DFT results

| Compound | Space group | lab value | Theory | Result |
|---|---|---|---|---|
| CaCo4O5 | R-3m | - | r2SCAN+U | net magnetic moment 0.00 μB per atom |
| La2NaPS2 | P6_3/mmc, No. 194 | - | r²SCAN | net magnetic moment 0.00 μB per atom |
| MgLi7Si2 | P2_1/m, No. 11 | - | PBE | density 1.36 g/cm³; energy above competing phases 41 meV/atom; cohesive energy 2.39 eV/atom; states at Fermi level 0.23 per eV per atom |
| Hf2LaTlS6 | P2_1/m, No. 11 | - | r2SCAN+rVV10 | volume 23.1 Å³ per atom |
| alpha-MnS | Fm-3m | bulk modulus = 72 GPa (alabandite, powder, isothermal, static compression) | r²SCAN | bulk modulus 84 GPa; shear modulus 48 GPa; Young's modulus 120 GPa |
| Cr2SiO5 | C2/c | - | r2SCAN+U | computed least direct gap 2.86 eV |
| B5SeS4 | R-3m, No. 166 | - | r²SCAN | electronic permittivity by r2SCAN 5.74 |
| ZnSrCl4 | I4_1/a, No. 88 | - | PBE | net magnetic moment 0.00 μB per atom |
| CaRh2SiB | Cmcm | - | r²SCAN | volume 15.6 Å³ per atom |
| VLiF3 | P2_1/c, No. 14 | - | r2SCAN+rVV10 | formation energy -3.07 eV per atom |
| B4H4S6 | P1, No. 1 | - | r²SCAN | formation energy -0.34 eV per atom |
| GaGeTe2 | P3m1, No. 156 | - | HSE06 | computed least direct gap 0.41 eV |
| NbMnLiO4 | Imma, No. 74 | - | r2SCAN+U | lesser of the donor's d share of the valence edge and the acceptor's d share of the conduction edge 44 % |
| Ru4Zr3Si4 | Immm, No. 71 | - | PBE | volume 15.8 Å³ per atom |
| Mn4SbAs | P4mm, No. 99 | - | r²SCAN | largest atomic moment 4.15 μB; magnetisation 0.00 T; size of the spin polarisation at Fermi level 0.0 %; lead of parallel spins over the best other order -96 meV per magnetic atom |
| ZnFeSc2 | P4/mmm, No. 123 | - | r²SCAN | density 4.95 g/cm³; energy above competing phases 97 meV/atom; cohesive energy 3.72 eV/atom; states at Fermi level 0.92 per eV per atom |
| Ti4GeSiC2 | P-6m2, No. 187 | - | r²SCAN | formation energy -0.87 eV per atom |
| In2Mg2Se5 | P1, No. 1 | - | r2SCAN+rVV10 | density 4.47 g/cm³; cohesive energy 3.49 eV/atom |
| AlCr3B2 | Pmm2, No. 25 | - | r²SCAN | density 5.57 g/cm³; energy above competing phases 31 meV/atom; cohesive energy 4.73 eV/atom; states at Fermi level 0.33 per eV per atom |
| ZrScAsTe | R3m, No. 160 | - | r²SCAN | volume 22.5 Å³ per atom |
| ThIF3 | P-6m2, No. 187 | - | DD-r2SCANH with spin-orbit coupling | excess of the least direct gap over the band gap by DD-r2SCANH 0.20 eV |
| Fe2Se3 | Pmmn, No. 59 | - | r²SCAN | net magnetic moment 0.00 μB per atom |
| PbRhZr | F-43m, No. 216 | - | r²SCAN | formation energy -0.55 eV per atom |
| Pt4PdGd | F-43m, No. 216 | - | r²SCAN | net magnetic moment 1.19 μB per atom |